Simulation summary

## Hg3Ag21Si7BO32 (space group R3, #146)
r2SCAN results
E_hull (compound itself excluded from the hull): 43 meV atom⁻¹

## IrCu6O8 (space group P-1, #2)
r2SCAN results
E_hull (compound itself excluded from the hull): 105 meV atom⁻¹
DOS at the Fermi level: 0.13 per eV per atom

## VTa3N4 (space group P-6m2, #187)
r2SCAN results
E_hull (compound itself excluded from the hull): 56 meV atom⁻¹
DOS at the Fermi level: 0.05 per eV per atom

## FeGa7BAs9O36 (space group C2, #5)
r2SCAN+U results
E_hull (compound itself excluded from the hull): 14 meV atom⁻¹

## ordered K0.75Li0.25Si (space group P2_13, #198)
HSE06 results
E_hull (compound itself excluded from the hull): 31 meV atom⁻¹

## Ti6O7 (space group Fm-3m, #225)
r2SCAN results
E_hull (compound itself excluded from the hull): 44 meV atom⁻¹
DOS at the Fermi level: 0.34 per eV per atom

## Li7Sr8Mg3Ga8Al14N31 (space group P1)
r2SCAN results
E_hull (compound itself excluded from the hull): 34 meV atom⁻¹
E_coh: 4.64 eV per atom

## Th25LaBa5P32 (space group P2/m, #10)
r2SCAN results
E_hull (compound itself excluded from the hull): 39 meV atom⁻¹
DOS at the Fermi level: 0.42 per eV per atom

## Ga2Zn2S5 (space group P1, #1)
r2SCAN results
E_hull (compound itself excluded from the hull): 37 meV atom⁻¹

## MoBaO3 (space group P4/mmm, #123)
r2SCAN+U results
E_hull (compound itself excluded from the hull): -51 meV atom⁻¹

## CmN (space group Fm-3m, #225)
r2SCAN results
E_hull (compound itself excluded from the hull): -272 meV atom⁻¹
DOS at the Fermi level: 0.10 per eV per atom

## AuFe3MnN4 (space group R3m, #160)
r2SCAN results
E_hull (compound itself excluded from the hull): 112 meV atom⁻¹
DOS at the Fermi level: 0.31 per eV per atom

## K18Ni10Sn11O40 (space group P1)
r2SCAN+U results
E_hull (compound itself excluded from the hull): 20 meV atom⁻¹

## ThMnBi25PbSe18S3 (space group P1, #1)
r2SCAN+rVV10 results
E_hull (compound itself excluded from the hull): 50 meV atom⁻¹
DOS at the Fermi level: 0.14 per eV per atom

## HgBe7Po6Te2 (space group C2, #5)
r2SCAN results
remark: with spin-orbit coupling
E_hull (compound itself excluded from the hull): 31 meV atom⁻¹

## Ta7NaGe7Sb7 (space group P4/nmm, #129)
r2SCAN+rVV10 results
remark: with spin-orbit coupling
E_hull (compound itself excluded from the hull): 41 meV atom⁻¹

## BeZnHgTe3 (space group C222_1, #20)
r2SCAN+rVV10 results
E_hull (compound itself excluded from the hull): 13 meV atom⁻¹

## In2Hf5B8 (space group P-6m2, #187)
r2SCAN results
E_hull (compound itself excluded from the hull): 30 meV atom⁻¹
DOS at the Fermi level: 0.30 per eV per atom

## Sc5Zr7Ni8Cu4Sn12 (space group Cm)
r2SCAN results
E_hull (compound itself excluded from the hull): 3 meV atom⁻¹
E_coh: 4.91 eV per atom
DOS at the Fermi level: 0.18 per eV per atom

## WSb2O8 (space group Cmcm, #63)
r2SCAN+rVV10 results
E_hull (compound itself excluded from the hull): 124 meV atom⁻¹

## Ir2Ba7O13 (space group P-1, #2)
r2SCAN results
E_hull (compound itself excluded from the hull): 26 meV atom⁻¹

## CdOHCl (space group P6_3mc, #186)
r2SCAN+rVV10 results
E_hull (compound itself excluded from the hull): -36 meV atom⁻¹

## Zr30In4BCBi18 (space group P31m, #157)
r2SCAN results
remark: with spin-orbit coupling
E_hull (compound itself excluded from the hull): 27 meV atom⁻¹

## Al5Ga2RbO2N6 (space group Cmc2_1, #36)
r2SCAN+rVV10 results
E_hull (compound itself excluded from the hull): 60 meV atom⁻¹